Simulation summary

CaBi4Si3O13 [P63] was studied in r²SCAN, where its distance to the next valence band equals 0.00 eV. C15H23AlSi [P-1] was studied in r2SCAN+rVV10, where its distance to the next valence band equals 0.06 eV. Within r²SCAN, K3LiZr3S8 [R-3m] is found to have a distance to the next valence band of 0.28 eV. tetragonal Ba2MgS2Cl2 [I4/mmm, no. 139] was studied in r2SCAN+rVV10, where its distance to the next valence band equals 0.33 eV.